D03 Fe3Si (111)/tetragonal Ga2Te5 (100) interface | r2SCAN+rVV10 (remark: this method failed a lab check: work of separation) | work of separation: 2.45 J/m²
α-FeSi2 on InAlAs2(001) | r2SCAN with HSE06 band edges (remark: this method failed a lab check: a barrier's change between two contacts on one III–V crystal; this method failed a lab check: a barrier's change between two nitrides or other such compounds on Si or Ge) | electron barrier: 0.45 eV | hole barrier: 0.91 eV
Ge (110) with a ZrNi2Ga overlayer | r2SCAN with HSE06 band edges (remark: this method failed its lab check) | electron barrier: 0.51 eV | hole barrier: 0.14 eV
a-Al0.6Zr0.4O1.7/GaN stack | r2SCAN with hybrid band edges (remark: a learned potential made the glass) | hole barrier: 1.236 eV
a-Al0.7Nb0.3O1.8/GaN stack | r2SCAN with hybrid band edges (remark: a learned potential made the glass; this method failed a lab check: barrier for electrons) | electron barrier: 1.496 eV
tetragonal InGaP2 (001) [zincblende (100)]/tetragonal ZnSiAs2 (100) junction, fit 4 | r2SCAN+rVV10 (remark: not checked against measurements) | valence offset (film less substrate): -0.24 eV | conduction offset (film less substrate): -0.19 eV
cubic La (111)/trigonal Sb2Te (0001) interface | r2SCAN+rVV10 | work of separation: 2.07 J/m² | shortest distance across: 3.03 Å | contact potential: -1.02 eV
ZnS (001) with a TaRu overlayer | r2SCAN | interface energy: 0.64 J/m²
Ni3Hf electrode on a-Al2O3 | r2SCAN with HSE06 band edges (remark: a learned potential made the glass; doubtful) | hole barrier: 4.445 eV
film of rhombohedral PdCoO2 (0001) on tetragonal AgTaF6 (102) | r2SCAN+rVV10 with HSE06 band edges (remark: this method failed a lab check: a barrier's change between two metals on one substrate) | electron barrier: 2.78 eV | hole barrier: 2.42 eV
monoclinic CuNbO3 (110)/tetragonal HgCdTe2 (001) [zincblende (100)] interface | r2SCAN+rVV10 | work of separation: 0.53 J/m² | shortest distance across: 2.59 Å | interface dipole: 0.64 eV
rutile IrO2 (100)/cubic HfO2 (111) interface | r2SCAN+rVV10 | shortest distance across: 1.96 Å | interface dipole: 0.61 eV